DFT (r2SCAN) predicts that MgFe6Ge6 (#71) has a nearest neighbours (Fe–Ge) of 2.49 Å, a nearest neighbours (Ge–Ge) of 2.57 Å and a nearest neighbours (Mg–Ge) of 2.76 Å.
DFT (r2SCAN) predicts that CuScSe2 (#14) has a hole mass (at 10° from c) of 0.45 m_e, a hole mass (along b) of 0.58 m_e and a hole mass (at 10° from the normal to the bc plane) of 0.92 m_e.
DFT (r2SCAN) gives Nb2C (#62) a permittivity at 633 nm (ε1) of 5.3 and a permittivity at 633 nm (ε2) of 24.
r2SCAN+rVV10 predicts that EuSnS2 (#14) has an energy above hull of 21 meV/atom, a cohesive energy of 4.49 eV/atom, a density of 5.61 g/cm³ and a formation energy with spin-orbit coupling of -1.480 eV/atom.
r2SCAN+rVV10 shifted to the HSE06 gap gives C16H17F3N2O2 (#2) a refractive index at 589 nm (perpendicular to the ac plane) of 1.64, a refractive index at 589 nm (at 22° from a) of 1.69 and a refractive index at 589 nm (at 24° from c) of 2.06.
DFT (r2SCAN) gives Heusler Ni2MnSb (Fm-3m) a unscreened plasma energy of free electrons of 5.25 eV, a lowest plasmon of 19.08 eV, a sunlight absorbed by an opaque piece of 48 %, a daylight through a 10 nm film of 30 % and a mean interband ε2 from 800 to 2500 nm of 13.
r2SCAN+rVV10 gives Zn2NpI8 (C2/m) a mean Bader basin volume (Zn) of 15.4 Å³, a mean Bader basin volume (Np) of 21.3 Å³ and a mean Bader basin volume (I) of 47.8 Å³.
r2SCAN+rVV10 gives C14H14N6O (#9) a mean Bader basin volume (C) of 10.8 Å³, a mean Bader basin volume (H) of 6.0 Å³, a mean Bader basin volume (O) of 13.8 Å³ and a mean Bader basin volume (N) of 12.3 Å³.
DFT (r2SCAN) predicts that Cs2HgSiF6 (#225) has an energy above hull of 72 meV/atom, a cohesive energy of 4.19 eV/atom, a density of 4.95 g/cm³ and a formation energy with spin-orbit coupling of -3.006 eV/atom.
DFT (r2SCAN) predicts that Sc2Hf2Sn2C (#139) has an electrons per atom (filled shells, Sn 5p) of 3.2, a band centre from the Fermi level (filled shells, Sn 5p) of -2.51 eV, an electrons per atom (filled shells, C 2p) of 3.3 and a band centre from the Fermi level (filled shells, C 2p) of -3.72 eV.
r2SCAN+rVV10 predicts that La3Ge3Cl2 (#12) has an elastic constant (C46) of -3.4 GPa.
DFT (r2SCAN) gives MoSi (#63) a reflectance (450 nm) of 44 %, a reflectance (550 nm) of 52 %, a reflectance (633 nm) of 49 % and a reflectance (650 nm) of 48 %.
r2SCAN+rVV10 predicts that C20H22B2N2O14 (#2) has an energy of formation of -0.64 eV per atom.
DFT (r2SCAN) predicts that Sn3As2S6 (#147) has a r2SCAN gap without the coupling of 0.51 eV.
r2SCAN+rVV10 predicts that Cs2ZnSiTe4 (#70) has a mean Bader charge (Cs) of 0.80 e, a mean Bader charge (Zn) of 0.57 e, a mean Bader charge (Si) of 0.97 e and a mean Bader charge (Te) of -0.78 e.
DFT (r2SCAN) predicts that MgMnB4 (#65) has a states at the Fermi level of 0.088 per eV per atom.